* SrY2F8 (P4/mmm): DSH calculated largest eigenvalue gap in the neighborhood of the Fermi level 12.87 eV, calculated occupied-unoccupied gap 12.87 eV
* FrOsF6 (R-3), (11-20) surface, 4.0 Å film: DFT-HSE06 calculated Eg 3.66 eV
* CdHgZn2Te4 (P-4m2, tetragonal), Te-site Se (next to 2 Hg and 2 Zn), 25% Se doping: r²SCAN+D3(BJ)-ATM calculated largest eigenvalue gap in the neighborhood of the Fermi level 0.789 eV, calculated occupied-unoccupied gap 0.789 eV
* (10-10) Ta2Co3Sn surface (P6_3/mmc, hexagonal), 4.3-Å-thick slab: DFT-HSE06 WF 4.06 eV
* (100) Mg3Pb4Se7 surface (C2/m, monoclinic), 8.3-Å-thick slab: DFT-PBEsol E_vac − E_VBM 5.08 eV
* Ca2Cu4GeAs3 (P-4m2, tetragonal): BEEF-vdW V/N 18.4 Å³/atom
* Ga6Al2N3As5 (P1, triclinic), N-site P (site 2 of 3), 1/6 substitution: DFT-r2SCAN substitution energy 0.00 eV
* Y2HfIr3 (P4/mmm, tetragonal), Ir-site Ag (12-fold site), 1/27 substitution: PET-OMat-S (machine-learned potential) substitution energy 0.92 eV